DFT results

| Compound | Symmetry | Case | Theory | Remark | Result |
|---|---|---|---|---|---|
| Co (cobalt) | P6_3/mmc | brittle cleavage along a (0001) sheet of Cu solutes occupying Co lattice sites, 4.78 Cu per nm² or 1 per 4 primitive cells of the plane, neutral cell, cut between atomic planes 1.98 Å apart | r2SCAN+rVV10 on rescaled PBEsol geometries | not checked against measurements | W_sep(with Cu) − W_sep(pure) per Cu atom for rigid cleavage -0.28 eV; σ_max of the rigid traction–separation curve (estimated at the PBEsol peak position) 35.1 GPa; estimated change in peak cohesive stress (σ_max − σ_max,pure)/σ_max,pure at the PBEsol peak-traction opening -4.9 % |
| gas-phase reaction Si(CH3)3(OC(CF3)(CHC(CF3)(O))) → Si(CH2)(CH3)(OC(CF3)(CHC(CF3)(O))) + CH4 | - | - | PBE0-D3(BJ) | - | magnitude of the imaginary frequency at the transition state 1365 cm-1; C-H bond length in the transition state (breaking bond) 1.549 Å; Si-C bond length in the transition state (breaking bond) 2.248 Å; forming C-H bond distance at the TS 1.353 Å |